Computed values

DFT (LDA) gives wurtzite-type AlN with calcium substituted on 16.7% and titanium on 16.7% of the cation sites (film orientation (0001), +3% biaxial strain, single quasi-random Al32Ca8Ti8N48 supercell, mono-domain) (remark: not checked against measurements) a second-order elastic constant C11 of 259 GPa, a second-order elastic constant C12 of 118 GPa, a second-order elastic constant C13 of 114 GPa, a second-order elastic constant C33 of 165 GPa and a second-order elastic constant C44 of 98 GPa.
DFT (LDA) predicts that In-doped polar orthorhombic HfO2 (Pca2₁) with In on 6.25% of cation sites and charge-compensating vacancies on 1.56% of O sites ((111)-oriented film, ε = -2% (biaxial), one Hf30In2O63 special quasirandom structure, monodomain, x1 along the long cell axis, x3 along P referenced to fluorite) (remark: not checked against measurements) has a second-order elastic constant C11 of 445 GPa, a second-order elastic constant C22 of 418 GPa, a second-order elastic constant C33 of 409 GPa, a second-order elastic constant C23 of 153 GPa, a second-order elastic constant C13 of 156 GPa and a second-order elastic constant C12 of 194 GPa.